Simulation summary

cubic SnCoMn2 in F-43m
functional: r2SCAN+rVV10
remark: doubtful: the run may have ended in a false, metastable or unconverged electronic or spin state
DOS within ~0.4 eV of EF: 0.407 states/eV per atom
electron spin polarization in an energy window around EF: -13.01 %
maximum site-projected spin moment: 3.921 μ_B